{"formula": "Ga₂O₃(0001) (corundum type)–Ir(001) interface", "xc": "r2SCAN+rVV10 with HSE06 band edges", "Schottky barrier Φ_n [eV]": 2.21, "measured": "Ir on Ga2O3 (β): Schottky barrier for electrons = 1.29 eV (n-type, e-beam evaporated contact, ideality factor 1.45, I-V)"}
{"formula": "Au(111)/ML TiS₃ junction", "xc": "r2SCAN+rVV10", "W_ad (unrelaxed) [J/m^2]": 0.651, "interlayer distance [Å]": 2.81, "work function Φ of the contact [eV]": 5.28, "vacuum level shift on adding the 2D layer [eV]": -0.284}
{"formula": "monolayer WS2 on HfTe2", "xc": "r2SCAN+rVV10 with HSE06 band edges", "remark": "this method failed a lab check: a barrier's change between two contacts, against spectra", "Schottky barrier Φ_n [eV]": 1.05, "Schottky barrier Φ_p [eV]": 1.02}
{"formula": "hexagonal InN(0001)A grown on rhombohedral RbNdO₂(0001)", "xc": "r2SCAN+rVV10 with HSE06 band edges", "remark": "4f levels left out", "valence band offset ΔE_v (positive if lower in RbNdO₂) [eV]": -0.685, "conduction band offset ΔE_c (positive if lower in RbNdO₂) [eV]": -4.79}
{"formula": "rhombohedral KYS₂(10-14) grown on tetragonal BaTiO₃(210), fit 4", "xc": "r2SCAN+rVV10 with HSE06 band edges", "valence band offset ΔE_v (positive if lower in BaTiO₃) [eV]": 1.44, "conduction band offset ΔE_c (positive if lower in BaTiO₃) [eV]": 1.41}
{"formula": "P63mc CdS(11-20) on I-42d CuBSe2(110)", "xc": "r2SCAN+rVV10 with HSE06 band edges", "valence band offset ΔE_v (positive if lower in CuBSe₂) [eV]": -1.13, "conduction band offset ΔE_c (positive if lower in CuBSe₂) [eV]": -1.29}
{"formula": "film of orthorhombic Ca₂Si(011) on cubic Cu₂O(110)", "xc": "r2SCAN+rVV10", "work per unit area to separate the interface into two free surfaces [J/m^2]": 3.02, "minimum distance across the interface d_min [Å]": 2.24, "interface dipole potential step ΔV [eV]": -1.42}
{"formula": "Fm-3m Al(100) on P4/mmm NbIr(110), fit 2", "xc": "r2SCAN+rVV10", "work per unit area to separate the interface into two free surfaces [J/m^2]": 4.95, "minimum distance across the interface d_min [Å]": 2.61, "work function difference (Al minus NbIr) [eV]": -0.426}
{"formula": "orthorhombic SrZn₂O₃", "sg": "Cmc2₁", "xc": "DFT (r2SCAN)", "enthalpy of formation [eV per atom]": -2.07}
{"formula": "film of hexagonal NbB₂(0001) on cubic SnF₃(111), fit 2", "xc": "r2SCAN+rVV10", "remark": "this method failed a lab check: work of separation", "work per unit area to separate the interface into two free surfaces [J/m^2]": 1.67}
{"formula": "P212121 KAs(001) on Pm-3m TlCl(110)", "xc": "r2SCAN+rVV10 with HSE06 band edges", "valence band offset ΔE_v (positive if lower in TlCl) [eV]": 2.09, "conduction band offset ΔE_c (positive if lower in TlCl) [eV]": 1.17}
{"formula": "film of hexagonal NbN(10-10) on orthorhombic SrZrO₃(101), fit 3", "xc": "r2SCAN+rVV10", "remark": "this method failed a lab check: work of separation", "work per unit area to separate the interface into two free surfaces [J/m^2]": 1.83}